DFT results

HISS predicts that oxygen interstitial close to the amorphous HfO2/amorphous InGa3Zn2O8 interface (3.4 Å into amorphous HfO2 from interface 2, bonded to 2 Hf + 1 O at charge +2 and to 3 Hf at charge -2, E_F at the VBM of amorphous InGa3Zn2O8, relative to O2 molecules) (remark: one site in one model; includes a wider rearrangement of the stack; not converged with the cell's size; not checked against measurements) has a formation energy for a defect charge of +1 of -1.29 eV.
optB88-vdW//rev-vdW-DF2 predicts that an atom of hydrogen bound to the aluminum-terminated (110) face of Al3Ta already covered with 10.0 carbon atoms per square nanometer (cell cross-section 1.4 nm^2) (remark: the same calculation in rev-vdW-DF2 missed its lab check on clean surfaces; the surface itself rearranges; the layer rearranges into a lower form than its reference; may include a further rebuilding of the surface) has an E_form (ref. H2(g)) of -0.41 eV and a shift in adsorption energy vs. the clean surface (positive if weaker) of -0.46 eV.
optB88-vdW//rev-vdW-DF2 gives CHCHCH on Al/Cu-terminated η2-CuAl(001) (axis setting b < c < a) (remark: the same calculation in rev-vdW-DF2 missed its lab check) a formation energy (reference species: CH4(g), H2(g)) of 3.04 eV.
HSE06 predicts that an O vacancy near the interface of HfO2/SiO2 on Si(001) (model 2) (2.8 Å into the amorphous SiO2 from interface 3, the second interface of SiO2 with HfO2, at a site bonded to 2 Si, Fermi level at the VBM of Si, against O2 molecules) (remark: one site in one model; not checked against measurements) has a formation energy for a defect charge of 0 of 5.51 eV.
HISS gives a Si vacancy near the interface of Si3N4 on Si(111) (3.7 Å into the Si from interface 1, at a site bonded to 4 Si, Fermi level at the VBM of Si, against Si) (remark: one site in one model; not checked against measurements) a formation energy for a defect charge of +2 of 2.27 eV.
r²SCAN+rVV10//rev-vdW-DF2 predicts that SiCl3 adsorbate on the Si-terminated (011) surface of PtSi (axis setting b < a < c) precovered with 5.1 Cl atoms per nm² (cell cross-section 1.58 nm^2) (remark: the same calculation in rev-vdW-DF2 missed its lab check on clean surfaces; the surface itself rearranges; the layer rearranges into a higher form than its reference, and a lower one may exist) has a formation energy E_f with respect to gaseous HCl, SiH4 and H2 of -2.14 eV and a shift in adsorption energy vs. the clean surface (positive if weaker) of 1.62 eV.
r²SCAN gives N-doped amorphous In-Zn-O (one N_O, In:Zn = 1:2) (O site with Zn, In, In, Zn neighbours at 1.94, 2.17, 2.17, 2.32 Å in the undoped host, at E_F = CBM, vs ½N2 and ½O2) (remark: a learned potential made the glass; not checked against measurements, and a related check on crystals missed; one site in one model; includes a lasting rearrangement of the glass) an energy of formation for charge state +1 of 5.43 eV and an energy of formation for charge state -1 of 4.47 eV.
HSE06 (relaxed in HSE06) gives interstitial O in amorphous In-Zn oxide (In:Zn = 1:1) (at a site where it rests at charge 0 as a peroxide ion, with O bonded to Zn at 1.99 Å, Zn at 2.16 Å, In at 2.21 Å, and O bonded to Zn at 2.12 Å, Zn at 2.19 Å, In at 2.30 Å, Fermi level at the conduction band minimum, against ½O2) (remark: a learned potential made the glass; not checked against measurements, and a related check on crystals missed; one site in one model; includes a lasting rearrangement of the glass) an energy of formation for charge state -1 of 0.51 eV and an energy of formation for charge state -2 of -0.55 eV.
HISS gives an Al vacancy near the interface of Al2O3 on Al0.25Ga0.75N(0001) (0.8 Å into the Al0.25Ga0.75N from interface 1, the Ga face, (0001), of Al0.25Ga0.75N against Al2O3, at a site bonded to 3 N + 1 O, Fermi level at the VBM of Al0.25Ga0.75N, against fcc Al) (remark: one site in one model; a hybrid's energy for a metal is a doubtful reference; not checked against measurements) a formation energy for a defect charge of -1 of 11.22 eV, a formation energy for a defect charge of -2 of 13.60 eV and a formation energy for a defect charge of -3 of 16.50 eV.
HSE06 gives N on O's site near the interface of amorphous Al2O3 on amorphous In3GaZn2O8 (6.9 Å into the amorphous In3GaZn2O8 from interface 1, at a site bonded to 1 Ga + 1 In + 2 Zn, Fermi level at the VBM of amorphous In3GaZn2O8, against N2 molecules and O2 molecules) (remark: one site in one model; not checked against measurements) a formation energy for a defect charge of 0 of 4.72 eV and a formation energy for a defect charge of -1 of 5.74 eV.
optB88-vdW//rev-vdW-DF2 gives TiO on N/Ti-terminated TiN(100) (remark: the same calculation in rev-vdW-DF2 missed its lab check) a formation energy (reference species: Ti(s), H2O(g), H2(g)) of -0.87 eV.
rev-vdW-DF2 gives atomic Ti adsorbed on Al-terminated γ-TiAl(110) precovered with 15.3 Al per nm² (cell cross-section 1.37 nm^2) (remark: this method missed its lab check on clean surfaces) a formation energy relative to the Ti bulk phase of 0.71 eV and a shift in adsorption energy vs. the clean surface (positive if weaker) of 0.13 eV.
rev-vdW-DF2 gives Al(N(CH3)3) adsorbed on Al-terminated Ni2Al3(10-11) (remark: this method missed its lab check) a reaction energy to form it from solid aluminum and gaseous CH4, NH3 and H2 of 1.52 eV.
rev-vdW-DF2 gives atomic H adsorbed on Al-terminated RuAl(100) precovered with 2.5 Me-amd per nm² (1.61 nm² cell, Me-amd: N,N'-dimethylacetamidinate) (remark: this method missed its lab check on clean surfaces) an E_form (ref. H2(g)) of -0.39 eV.
rev-vdW-DF2 predicts that HCO adsorbed on Si-terminated ZrSi2(021) (c < a < b) (remark: this method missed its lab check) has a formation energy E_f with respect to gaseous CH4, H2O and H2 of 1.15 eV.
rev-vdW-DF2 gives SiH3SiH2SiH2 adsorbed on the N(CH3)2-precovered Si-terminated TaSi2(10-12) surface (3.9 N(CH3)2/nm²) (cell cross-section 1.53 nm^2) (remark: this method missed its lab check on clean surfaces; the surface itself rearranges; the layer rearranges into a higher form than its reference, and a lower one may exist; an adsorbed state may be short-lived) a formation energy (reference species: SiH4(g), H2(g)) of -0.26 eV and a shift in adsorption energy vs. the clean surface (positive if weaker) of 1.37 eV.
optB88-vdW//rev-vdW-DF2 predicts that CoF adsorbed on Co/Si-terminated CoSi2(110) (remark: the same calculation in rev-vdW-DF2 missed its lab check; some starts fell apart, so it may be short-lived) has a formation energy (reference species: Co(s), HF(g), H2(g)) of -0.05 eV.
HISS predicts that a near-interface O vacancy at SiO2 on fully relaxed Si0.5Ge0.5(001) (interface 1, 0.0 Å into a-SiO2, site CN = 2 (Si), ε_F at VBM of Si0.5Ge0.5, μ set by the O2 molecule) (remark: one site in one model; not checked against measurements) has a formation energy for a defect charge of 0 of 4.91 eV, a formation energy for a defect charge of -1 of 8.70 eV and a formation energy for a defect charge of -2 of 10.26 eV.
HISS predicts that V_Si near the SiO2/4H-SiC(1-100) interface (1.9 Å into the 4H-SiC from interface 1, at a site bonded to 4 C, Fermi level at the VBM of 4H-SiC, against Si) (remark: one site in one model; not checked against measurements) has a formation energy for a defect charge of -1 of 9.85 eV, a formation energy for a defect charge of -2 of 12.74 eV, a formation energy for a defect charge of -3 of 16.22 eV and a formation energy for a defect charge of -4 of 20.39 eV.
optB88-vdW//rev-vdW-DF2 gives CNH adsorbed on Si-terminated IrSi(011) (b < a < c) precovered with 15.3 Si nm⁻² (cell cross-section 1.57 nm^2) (remark: the same calculation in rev-vdW-DF2 missed its lab check on clean surfaces; the surface itself rearranges; an adsorbed state may be short-lived; the layer is metastable) a formation energy E_f with respect to gaseous CH4, NH3 and H2 of 1.62 eV and a shift in adsorption energy vs. the clean surface (positive if weaker) of -0.02 eV.
HSE06 predicts that an Al vacancy near the interface of SiO2 deposited on the polar faces of Al0.25Ga0.75N (3.9 Å into the Al0.25Ga0.75N from interface 2, the N face, (000-1), of Al0.25Ga0.75N against SiO2, at a site bonded to 4 N, Fermi level at the VBM of Al0.25Ga0.75N, against fcc Al) (remark: one site in one model; a broken-symmetry spin state; a hybrid's energy for a metal is a doubtful reference; not checked against measurements) has a formation energy for a defect charge of +1 of 8.80 eV.
r²SCAN predicts that interstitial H near the Al2O3/As-terminated GaAs(001) interface (4.4 Å into the amorphous Al2O3 from interface 1, the upper As-terminated (001) face of GaAs against Al2O3, bonded to 1 O at charge +1, bonded to 1 Al at charge -1, Fermi level at the VBM of GaAs, against H2 molecules) (remark: one site in one model; its depth differs with its charge; not checked against measurements) has a formation energy for a defect charge of -1 of 0.35 eV.
HSE06 gives interstitial hydrogen close to the interface between Al2SiO5 and GaN(0001) (2.8 Å deep in amorphous Al2SiO5, from the N-face GaN(000-1) interface (no. 2), bonded to 1 O (charge +1) or 1 Al (charge -1), E_F at the GaN valence-band edge, referred to H2 molecules) (remark: one site in one model; not checked against measurements) a formation energy for a defect charge of 0 of 2.36 eV.
HISS gives interstitial carbon close to the interface of Al2O3 with the (0001) face of 4H-SiC (4.4 Å into the amorphous Al2O3 from interface 2, the C face, (000-1), of 4H-SiC against Al2O3, bonded to 1 Al + 2 O at charge +2, bonded to 3 Al + 1 O at charge -2, Fermi level at the VBM of 4H-SiC, against graphite) (remark: one site in one model; includes a wider rearrangement of the stack; not checked against measurements) a formation energy for a defect charge of +2 of 0.60 eV, a formation energy for a defect charge of 0 of 4.25 eV and a formation energy for a defect charge of -1 of 6.40 eV.